DFT results

With DFT-PBEsol, we obtain for the neutral Zn vacancy in MgZnO<sub>2</sub> in P6<sub>3</sub>mc (32-atom simulation cell) a total spin magnetic moment of the cell of 1.968 μ_B and a highest spin moment of any atom of 0.396 μ_B.

Calculations on a neutral Ga vacancy (site 1 of 4) in Ga4Se3S in Pmn21 (32-atom cell) with r²SCAN+rVV10 (remark: doubtful) yield a total spin magnetic moment of the cell of 0.217 μ_B and a highest spin moment of any atom of 0.023 μ_B.

Calculations on W at the Sn position in rocksalt tin telluride (1 out of 16) with r²SCAN+rVV10 yield a total spin magnetic moment of the cell of 3.927 μ_B and a highest spin moment of any atom of 2.473 μ_B.

Calculations on Zr at the Cu position in stannite-type CZTS (1 out of 10) with AM05 (remark: doubtful) yield a total spin magnetic moment of the cell of 0.342 μ_B and a highest spin moment of any atom of 0.075 μ_B.

With DFT-PBEsol, we obtain for a neutral P vacancy in CuZnP2O7 in C2 (33-atom cell) a total spin magnetic moment of the cell of 5.997 μ_B and a highest spin moment of any atom of 1.295 μ_B.

Calculations on Sc at the Ca position in CaB<sub>2</sub>S<sub>4</sub> in Cccm (1 out of 6) with BEEF-vdW yield a total spin magnetic moment of the cell of 0.999 μ_B and a highest spin moment of any atom of 0.633 μ_B.

With BEEF-vdW, we obtain for Cd at the In position in In<sub>2</sub>MnTeO<sub>8</sub> in Cmmm (1 out of 4) a total spin magnetic moment of the cell of 5 μ_B and a highest spin moment of any atom of 2.741 μ_B.

Calculations on Ra substituting for K (site 3 of 3) in K2SO3 in P-3m1 (1 in 12) with DFT (LDA) yield a total spin magnetic moment of the cell of 1 μ_B and a highest spin moment of any atom of 0.097 μ_B.

Calculations on neutral La on the Co site in LaCoSb<sub>2</sub> in P4/nmm (32-atom simulation cell) with DFT-PBEsol (remark: doubtful) yield a total spin magnetic moment of the cell of 4.296 μ_B.

With r²SCAN+rVV10, we obtain for Cl substituting for F (next to 2 Li and 2 Mn) in Li2MnF5 in P-1 (1 in 20) a total spin magnetic moment of the cell of 0.000 μ_B and a highest spin moment of any atom of 3.380 μ_B.

Calculations on Be<sub>6</sub>Cd<sub>2</sub>Zn<sub>4</sub>Te<sub>11</sub>Br in Cm (close dopant pair) with DFT-HSE06 (remark: doubtful) yield a total spin magnetic moment of the cell of 0.000 μ_B.

With DFT-HSE06, we obtain for a neutral O interstitial in Rh9Co2Zn in P4/mmm (48-atom cell) (remark: doubtful: the cells may be in different spin or electronic states, so their differences needn't come from the stated change) a total spin magnetic moment of the cell of 26.33 μ_B.

Calculations on the neutral K vacancy in K<sub>2</sub>B<sub>2</sub>S<sub>7</sub> in P-1 (44-atom simulation cell) with r²SCAN+rVV10 (remark: doubtful: the moment doesn't fit the electron count, so bands are partly filled on this k-mesh) yield a total spin magnetic moment of the cell of 0.849 μ_B and a highest spin moment of any atom of 0.048 μ_B.

Calculations on the neutral Ru vacancy in TiRuO<sub>3</sub> in R-3 (40-atom simulation cell) with r²SCAN+D3(BJ)-ATM yield a total spin magnetic moment of the cell of 2 μ_B and a highest spin moment of any atom of 0.296 μ_B.

Calculations on the neutral Sc vacancy (site 1 of 4) in Sc<sub>5</sub>In<sub>2</sub>AlN<sub>8</sub> in C222 (48-atom simulation cell) with r²SCAN+rVV10 (remark: doubtful: the moment doesn't fit the electron count, so bands are partly filled on this k-mesh) yield a total spin magnetic moment of the cell of 1.233 μ_B and a highest spin moment of any atom of 0.198 μ_B.

Calculations on Ag substituting for Mg in CaMgTi2O6 in R3 (1 in 4) with PBEsol+SOC yield a total spin magnetic moment of the cell of 0.992 μ_B, a highest spin moment of any atom of 0.385 μ_B and a largest magnitude of the atomic orbital moment μ<sub>L</sub> of 0.074 μ_B.

Calculations on Li at the Sn position in pyrite-type tin dioxide in Pa-3 (1 out of 16) with r²SCAN+rVV10 yield a total spin magnetic moment of the cell of 3 μ_B and a highest spin moment of any atom of 0.381 μ_B.

Calculations on the neutral As vacancy (site 4 of 7) in Ga<sub>5</sub>Al<sub>3</sub>As<sub>7</sub>Sb in Pm (32-atom simulation cell) with DFT-r2SCAN (remark: doubtful) yield a total spin magnetic moment of the cell of 0.000 μ_B and a highest spin moment of any atom of 0.000 μ_B.

With DFT-PBEsol, we obtain for Ga at the Si position in bismuth metasilicate in Cmc2<sub>1</sub> (1 out of 4) (remark: doubtful: the moment doesn't fit the electron count, so bands are partly filled on this k-mesh) a total spin magnetic moment of the cell of 0.684 μ_B and a highest spin moment of any atom of 0.098 μ_B.

Calculations on Zr at the vanadium position (site 1 of 2) in SrNb<sub>2</sub>V<sub>2</sub>O<sub>11</sub> in Cm (1 out of 4) with r²SCAN+D3(BJ) yield a total spin magnetic moment of the cell of 1 μ_B and a highest spin moment of any atom of 0.365 μ_B.

Calculations on Ag at the Cd position in MgCd<sub>2</sub>O<sub>3</sub> in Cmc2<sub>1</sub> (1 out of 12) with DFT-PBEsol yield a total spin magnetic moment of the cell of 1 μ_B and a highest spin moment of any atom of 0.342 μ_B.

With r²SCAN+D3(BJ), we obtain for As at the Se position (site 3 of 7) in In<sub>2</sub>Ga<sub>6</sub>Se<sub>7</sub>S in P3m1 (1 out of 21) (remark: doubtful) a total spin magnetic moment of the cell of 0.125 μ_B and a highest spin moment of any atom of 0.035 μ_B.

With LDA+U, we obtain for a neutral copper-on-strontium antisite in alpha-B2CuO6Sr2 (44-atom host supercell) (remark: doubtful) a total spin magnetic moment of the cell of 1 μ_B and a highest spin moment of any atom of 0.613 μ_B.

With OFR2, we obtain for Se at the I position in Ba<sub>2</sub>AgO<sub>6</sub>I in R-3 (1 out of 4) (remark: doubtful) a total spin magnetic moment of the cell of 0.000 μ_B and a highest spin moment of any atom of 0.000 μ_B.

With r²SCAN+rVV10, we obtain for Si at the Ga position (4-fold site) in SrFeGa<sub>4</sub> in Pmma (1 out of 16) (remark: doubtful: a label or description may not fit the structure that was computed) a total spin magnetic moment of the cell of 5.731 μ_B.

Calculations on the neutral Te vacancy (site 3 of 5) in Hg<sub>2</sub>Zn<sub>4</sub>SeTe<sub>5</sub> in P3m1 (36-atom simulation cell) with revM06 (remark: doubtful: the cell, or its vacuum, may be too small for this result) yield a total spin magnetic moment of the cell of 0.500 μ_B and a highest spin moment of any atom of 0.143 μ_B.

With DFT-r2SCAN, we obtain for Al substituting for Zn in KZnSb in P-6m2 (1 in 8) (remark: doubtful: the moment doesn't fit the electron count, so bands are partly filled on this k-mesh) a total spin magnetic moment of the cell of 0.667 μ_B and a highest spin moment of any atom of 0.111 μ_B.

Calculations on Cs<sub>8</sub>SeCl<sub>5</sub>Br<sub>2</sub> in C2/m (close dopant pair) with DFT-PBEsol yield a total spin magnetic moment of the cell of 2 μ_B, a highest spin moment of any atom of 0.853 μ_B and a pair association energy (negative favors association) of -0.069 eV.

With DFT-r2SCAN, we obtain for Fe at the Ni position in wolframite-type nickel tungstate (1 out of 4) a total spin magnetic moment of the cell of 10 μ_B and a highest spin moment of any atom of 3.691 μ_B.

With r²SCAN+rVV10, we obtain for zinc at the indium position (ZnIn) in InGaAl2O6 in R3m, rhombohedral (1 in every 4 substituted) a total spin magnetic moment of the cell of 1 μ_B and a highest spin moment of any atom of 0.127 μ_B.

With MS-PBEl, we obtain for the neutral Ga vacancy (site 2 of 4) in In<sub>4</sub>Ga<sub>4</sub>Se<sub>7</sub>Te in P1 (32-atom simulation cell) a total spin magnetic moment of the cell of 1.001 μ_B and a highest spin moment of any atom of 0.117 μ_B.

With DFT-PBEsol, we obtain for Cl at the O position (4-fold site) in BaCaCuBiO<sub>5</sub> in P4mm (1 out of 20) (remark: doubtful) a total spin magnetic moment of the cell of 0.000 μ_B.